* KMg2Cd2Sb3 (R-3m): DFT-LDA volume 28.9 Å³ per atom